[LAK] palladium silicide (Pd2Si) (P4/nmm), aluminum-on-silicon substitution, site fraction 1/8: density of states within about 0.4 eV of the Fermi level = 0.148 states/eV per atom
[r2SCAN] Bi2Ba5O2 (P4/mmm), neutral hydrogen interstitial, supercell size: 36 atoms: largest shift of a host atom = 0.236 Å